According to DFT-PBEsol, Sc2NbB6 in P6/mmm (+1.8% shear strain between [11-20] and [1-100]) has a density of states within about 0.2 eV of the Fermi energy of 0.181 states/eV per atom, a ΔE vs. the undeformed cell of 2.534 meV per atom and a shear stress τ of 4.834 GPa. According to TASK, cubic SiC2N4 in Pn-3m, no. 224 (+2.4% biaxial strain in the (111) plane) has a median optical transition energy of 7.693 eV. According to hybrid DFT (HSE06), rhombohedral Pb2CaB6O12 in R-3, no. 148 (-2.25% biaxial strain in the (0001) plane, other dimensions held) has a computed bandgap energy of 5.50 eV. According to r2SCAN+D3(BJ), monoclinic C6H6IP in P21/m, no. 11 (-2.4% uniaxial strain along [010]) has an electron effective mass of 1.26 m₀.